Within GGA-PBEsol, LuYAl2O6 [P4/mmm, no. 123] (remark: doubtful: it includes the strain energy of another functional's geometry) is found to have a formation energy from the elements of -3.34 eV/atom.

Within PBE+rVV10L, cobalt [Fd-3m, no. 227] is found to have a net spin moment of 1.73 Bohr magnetons per atom. Experiment gives Co (P63/mmc) a saturation moment per atom of 1.751 μB.

Within GGA-PBEsol, CsGeBrI2 [Pmm2, no. 25] is found to have a V/N of 38.4 Å^3/atom.

A sheet of Sb2SeTe2 (+4.8% biaxial strain in its plane) was studied in GGA-PBE (remark: without LO-TO splitting), where its highest Γ-point phonon frequency equals 161 cm-1.